{"compound": "HfPt3", "space_group": "Pm-3m", "system": "fixed CrPt3 cell", "method": "HSE12s", "bulk modulus [GPa]": 358}
{"compound": "SrCu2S2", "space_group": "I4/mmm", "method": "optB88-vdW", "bulk modulus [GPa]": 74}
{"compound": "CH4N2Se", "space_group": "P4/nmm", "method": "LDA", "remark": "doubtful: it relaxed to a cell whose proportions differ from the given one's by over 8%", "bulk modulus [GPa]": 29}
{"compound": "Ag2Ni", "space_group": "P-3m1", "method": "SOGGA11", "bulk modulus [GPa]": 101}